SrCa2Pd (space group Cmcm)
functional: r2SCAN
4d-projected electron count per Pd site in the occupied bands: 9.7
occupied Pd 4d band center relative to the Fermi level: -2.93 eV

rhombohedral ordered K1.5Li1.5As (space group R-3m)
functional: r2SCAN+rVV10
principal EFG component Vzz at the Li site: -0.44 ×10²¹ V/m²
electric field gradient asymmetry η at the lithium nucleus: 0.04
modulus of the lithium nuclear quadrupole coupling e²Qq/h: 0.429 MHz
highest zero-field quadrupole resonance frequency of the Li nuclei: 0.215 MHz
principal EFG component Vzz at the As site: -2.40 ×10²¹ V/m²
electric field gradient asymmetry η at the arsenic nucleus: 0.00